Computed values

Formula & Symmetry & Case & Method & Remark & Result \\
\hline
the gas-phase dissociative ionization e⁻ + HfCl3(OMe) → HfCl2(OMe) + Cl⁺ + 2 e⁻ & - & - & PBE0-D3(BJ)//ωB97X-D3(BJ) & not checked against measurements & thermochemical threshold at 0 K 18.21 eV \\
hexagonal NTa & P$\bar{6}$m2 & neutral nitrogen-site vacancy & PBEsol on r2SCAN geometries & not checked against measurements; may not be converged with the cell's size & E$_f$ (N$_2$ reference) 5.04 eV \\
Ru(0001), with a full layer of H in fcc hollows & - & C atom (in C7H20NSi, which has no bond to the surface; bonded to 3 H and C; one of 2 alike) of reacted SiMe3(NEt2) (turned into C7H20NSi (with H from the slab, with no bond to the surface)), coverage 0.99 per nm² & PBEsol ΔSCF on r2SCAN+rVV10 geometries & not checked against measurements; other products may be lower; the hole is probably overscreened in this small cell; a charge-transfer final state, so the main line may lie higher & core-level C 1s binding-energy shift (relative to C bonded to 3 H and C in gaseous SiMe3(NEt2), after adding the adsorbate-free surface's work function) 0.92 eV \\
surface-bound SiH$_2$Cl$_2$ on PtSi (011) in the b < a < c axis setting, Si-terminated & - & - & RPBE//rev-vdW-DF2 & the same calculation in rev-vdW-DF2 missed its lab check & adsorption energy ΔE$_{ads}$ (exothermic negative) 0.22 eV; formation energy relative to HCl(g), SiH$_4$(g) and H$_2$(g) -1.20 eV \\
gas-phase reaction ZnMe(NSi2H6) → ZnMe + NSi2H6 & - & NSi2H6: disilylamido & PBE0-D3(BJ) & not checked against measurements & BDE at 298 K 381.5 kJ mol⁻¹; entropy of reaction at 298 K and 1 bar 165 J/(mol K) \\
attack of aqueous HCl on native silicon oxide (modeled by the Si(OSiH$_3$)$_3$-H cluster) with rupture of the Si–H bond & - & reactants plus 3 explicit H2O, preformed etchant complex conc. 1 M, direct non-adduct route & ωB97M-V/SMD//B3LYP-D4 & this method missed its lab check & Gibbs free energy barrier at 25 °C (largest rise from the reactants or any preceding minimum) 132.7 kJ mol⁻¹; log10 of the Eyring rate constant per bond (s⁻¹) at 25 °C and 1 M preassociated etchant -10.5 \\
indium gallium oxide (amorphous, 1 In per 1 Ga) & - & O atom (bonded to 1 In and 2 Ga; 3.85 Å from the defect) at an O vacancy (charge +2; the missing O was bonded to 1 In and 3 Ga; nearest metals In at 2.0 Å, Ga at 2.3 Å, Ga at 2.5 Å, Ga at 2.6 Å and Ga at 2.9 Å) & LAK on r2SCAN geometries & such values missed their lab check; a learned potential made the glass & ¹⁷O C_Q 4.00 MHz \\
reaction B(CF$_3$)$_2$(g) + e⁻ → B(CF$_3$)(g) + CF$_3$⁻(g) & - & - & ωB97M-V//ωB97X-D3(BJ) & not checked against measurements & thermochemical threshold at 0 K 1.40 eV \\
adatom of O on free-standing puckered monolayer SnS & - & - & HSE06 & one charge is never the lowest in HSE06 (negative U); an unsure charge correction; such values missed their lab check & (+1/+2) defect level above the top of the valence band 0.20 eV; (+1/+2) defect level below the bottom of the conduction band 2.04 eV; (+2/+1) charge transition level relative to the vacuum level -5.02 eV; (-2/-1) defect level above the top of the valence band 1.30 eV; (-2/-1) defect level below the bottom of the conduction band 0.93 eV; (-1/-2) charge transition level relative to the vacuum level -3.91 eV \\
cubic CTa & Fm$\bar{3}$m & V_C–F complex, F with 6 Ta and 12 C neighbors, including C vacancy formation, chemical potentials from gaseous F$_2$ for F and the pure element for C & r2SCAN & not checked against measurements & E$_{sol}$ (no ZPE) -1.69 eV; zero-point-corrected energy of solution ΔE$_{sol}$ -1.69 eV \\
gas-phase CO elimination from Ru(C$_4$H$_6$)(CO)$_2$⁻ yielding Ru(C$_4$H$_6$)(CO)⁻ & - & ligand: butadiene & ωB97M-V//ωB97X-D3(BJ) & not checked against measurements & dissociation energy (T = 0 K) 2.10 eV \\
magnesium–calcium neutral-atom pair in isolation & - & lowest potential curve found, separated-atom asymptote set to zero & scalar-relativistic r2SCAN & not checked against measurements & V(r = 0.9 Å) 103.4 eV; V(r = 1 Å) 73.61 eV; V(r = 1.1 Å) 51.54 eV; V(r = 1.2 Å) 35.62 eV; V(r = 1.3 Å) 24.68 eV; V(r = 1.4 Å) 17.44 eV \\
hydroxylated α-Al2O3(0001), with 15.3 bridging OH per nm² & - & O atom (in a molecule with no bond to the surface; bonded to H and C; accepting an H bond from O, donating an H bond to O) of intact adsorbed acetylacetone (enol), coverage 0.73 per nm² & r2SCAN+rVV10 & - & r(O-H) 1.03 Å; r(O-C) 1.32 Å; H···A distance as acceptor A in O–H···A 2.01 Å; H···O distance of the donated hydrogen bond 1.50 Å; height along the surface normal, measured from the adsorbate-free slab's topmost heavy atom 2.8 Å \\
gas-phase reaction Zn(vinyl)2 → Zn(vinyl) + vinyl & - & - & ωB97M-V//PBE0-D3(BJ) & not checked against measurements & BDE at 298 K 343.1 kJ mol⁻¹; reaction free energy at 298 K and 1 bar 293 kJ mol⁻¹; reaction free energy at 500 K and 1 bar 257 kJ mol⁻¹; reaction free energy at 700 K and 1 bar 221 kJ mol⁻¹ \\
single O-for-Al substitution 4.2 Å under the mixed Al–Ru termination of RuAl(110) & - & optimized geometry has O off its nominal site & rev-vdW-DF2 & this method missed its lab check on pure metals & O-for-Al substitutional energy with μ(O) = E(H$_2$O, gas) − E(H$_2$, gas) and μ(Al) = E(solid Al) per atom 4.54 eV \\
hydroxylated (0001) surface of α-quartz SiO$_2$ with 9.7 geminal Si-OH groups per nm² & - & etch step (*O)2SiF2 + PF3(g) → (*O)SiF3 + *OPF2 (PF3 breaking the Si-O back bond), supercell cross-section 1.44 nm² & HSE06-D3(BJ)//r2SCAN+rVV10 with a CCSD(T) cluster correction & r2SCAN+rVV10 missed its lab check on barriers & activation energy from the adsorbed state 3.39 eV; E$_{TS}$ (relative to separated reactants) 3.17 eV; backward barrier 1.41 eV; overall energy barrier (largest rise from any state to a later one) 3.39 eV \\
zinc-blende InP & - & complex of oxygen substituting for phosphorus and an indium-site vacancy, charge -2, atom: P with 3 In at 2.52 to 2.53 Å, 2.2 Å from the defect & PBEsol ΔSCF on r2SCAN geometries & such values missed their lab check, which had only other elements; one k-point can split like atoms by about 0.3 eV & P 2p core-level shift (CLS) referenced to the ideal bulk crystal -0.95 eV \\
CH3 adsorbed on Si(100)-(2×1), with one H on each dimer atom & - & coverage 0.85 per nm², reacted: CH4 (with H from the surface, unbound) & HSE06-D3//r2SCAN+rVV10 & not checked against measurements; other products may be lower & energy of reactive adsorption from the gas phase, negative for exothermic adsorption -1.48 eV \\
bare Pt(111) slab & - & tetrakis(tert-butoxo)hafnium adsorbed, simulation cell cross-section 1.67 nm² & RPBE//r2SCAN+rVV10 & not checked against measurements; its electronic state is in doubt & energy of molecular adsorption, with negative values meaning bound 2.24 eV \\
gas-phase dissociative electron attachment e⁻ + Co(EtCp)H → CoH + EtCp⁻ & - & - & r2SCAN-D4//ωB97X-D3(BJ) & not checked against measurements & thermochemical threshold at 0 K 1.62 eV \\
In-Ga-Zn oxide (amorphous, 5:1:6 metal atomic ratio) & - & In atom (bonded to 5 O; 2.61 Å from the defect) at interstitial H (charge -1; as a hydroxyl; nearest metals Zn at 2.3 Å, In at 2.6 Å, In at 2.8 Å, Zn at 2.9 Å and In at 2.9 Å) & LAK on r2SCAN geometries & such values missed their lab check, which had only other elements; a learned potential made the glass; it may ionize in a larger cell; metals trap two of the electrons, and in HSE06 such forms are almost never as stable as charge +1 & C_Q (e²qQ/h) of ¹¹⁵In 212 MHz \\
the gas-phase reaction ZrFCl3 → ZrFCl2 + Cl & - & - & a collision-limit estimate on CCSD(T)//PBE0-D3(BJ) & not checked against measurements & log10 of the upper limit to the high-pressure-limit rate constant (s⁻¹) at 200 °C -35.2; log10 of the upper limit to the high-pressure-limit rate constant (s⁻¹) at 300 °C -26.1; log10 of the upper limit to the high-pressure-limit rate constant (s⁻¹) at 400 °C -19.7 \\
Si$_2$H$_6$(ads) → SiH$_3$SiH$_2$(ads) + H(ads) on the Cu(111) surface & - & - & r2SCAN+rVV10//rev-vdW-DF2 & the same calculation in rev-vdW-DF2 missed its lab check; it probably has a faster way to split & E$_{TS}$ − E(gas-phase reactant) -1.42 eV \\
gas-phase dissociative ionization e⁻ + iPr-amd → (CH3)2CHNCNCH(CH3)2⁺ + CH3 + 2 e⁻ & - & parent molecule: the neutral radical of the N,N'-diisopropylacetamidinato ligand & ωB97M-V//ωB97X-D3(BJ) & not checked against measurements & thermochemical threshold at 0 K 9.41 eV \\
gaseous Co(CO)3 & - & name: tricarbonylcobalt & r2SCAN-D4//ωB97X-D3(BJ) & not checked against measurements; the double hybrid and the other functionals disagree & electron affinity (vertical) 1.64 eV; adiabatic electron affinity 2.11 eV; negative-ion vertical detachment energy 2.43 eV \\
diffusion of the Si vacancy along the (103)[010] symmetric tilt grain boundary in C11b WSi2 & - & - & PBEsol & not checked against measurements & migration energy along [010] 1.09 eV; migration energy along [$\bar{3}$01] 1.59 eV; lowest-direction migration energy relative to bulk 0.42 eV; migration barrier in the easiest direction minus the bulk's, plus the segregation energy -1.13 eV \\
amorphous InGaZnO4 of low density (5.53 g/cm³) & - & Zn atom (bonded to 4 O; 3.47 Å from the defect) at an O vacancy holding one H (charge +1; as H on metal; the missing O was bonded to 3 Ga and 1 Zn; nearest metals Ga at 2.1 Å, Zn at 2.2 Å, Ga at 2.4 Å, Ga at 2.5 Å and Ga at 3.1 Å) & HSE06 on r2SCAN geometries & such values missed their lab check; a learned potential made the glass; the structure isn't a minimum in HSE06; the sign means little, as η is near 1 & ⁶⁷Zn C_Q -19.4 MHz \\
amorphous In-Ga-Zn oxide (In:Ga:Zn = 1:4:1) & - & O atom (bonded to 3 Ga; 3.87 Å from the defect) at interstitial H (charge -1; as H on metal; nearest metals Ga at 1.6 Å, Ga at 1.7 Å, Ga at 2.9 Å, Ga at 3.1 Å and Ga at 3.2 Å) & LAK on r2SCAN geometries & such values missed their lab check; a learned potential made the glass; usually not the lowest form at this charge & ¹⁷O C_Q 4.09 MHz \\
pristine (101) facet of anatase TiO$_2$ & - & reaction Ti* + MoF6(g) → [1 Mo in Ti's place, with 2 F adsorbed]* + TiF4(g) at a top Ti atom (originally bonded to 5 O), 1.55 nm^2 surface supercell & r2SCAN+rVV10 & not checked against measurements & calculated reaction energy of the conversion reaction -2.00 eV \\
the gas-phase reaction Ru(EtCp)(dmpd) + H2O → Ru(EtCp)(OH) + Hdmpd & - & dmpd: 2,4-dimethylpentadienyl & transition-state theory on ωB97M-V//PBE0-D3(BJ) & not checked against measurements; the saddle lies below the separated products; the barrier from the reactants' complex may be much higher & base-10 logarithm of the per-molecule reaction rate in s⁻¹ at 200 °C and p(co-reactant) = 100 Pa -9.4; base-10 logarithm of the per-molecule reaction rate in s⁻¹ at 300 °C and p(co-reactant) = 100 Pa -6.9; base-10 logarithm of the per-molecule reaction rate in s⁻¹ at 400 °C and p(co-reactant) = 100 Pa -5.5 \\
Ga vacancy near the interface of Al2O3 on GaN(0001) & - & GaN (0001) Ga-face against Al$_2$O$_3$, interface 1, 6.1 Å into GaN, site bonded to 4 N & TASK & one site in one model; the defect moves or rebonds away from this site; not converged with the cell's size; the same calculation in HSE06 missed its lab check & defect transition level (+3/+2) above E$_V$ of GaN 0.28 eV; defect transition level (+2/0) above E$_V$ of GaN 0.16 eV \\
cubic MgO & Fm$\bar{3}$m & boron substituting for magnesium, ground-state structure at each charge state q & r2SCAN & the supercell may bias an open shell's anisotropy; not checked against measurements & minimum principal component of the elastic dipole tensor for q = 0 (positive = expansive) -0.5 eV; intermediate principal elastic dipole component, charge 0 (sign convention: positive = expansive) -0.5 eV; maximum eigenvalue of the elastic dipole tensor P$_{ij}$ for q = 0 (positive = expansive) 8.5 eV \\